Computed values

We ran r2SCAN+rVV10 shifted to the HSE06 gap on GdIrCl6 (space group C2) and found that its direct-transition absorption onset at α = 1 × 10⁴ cm⁻¹ is 3.82 eV, its calculated energy difference ΔE (absorption onset minus band gap) is 0.27 eV, its direct-transition absorption onset at α = 10 × 10⁴ cm⁻¹ is 4.03 eV, its direct absorption coefficient at 589 nm is 0.00 per μm and its ideal solar cell efficiency for a 0.5 μm thick absorber with direct absorption only is 0.3 %.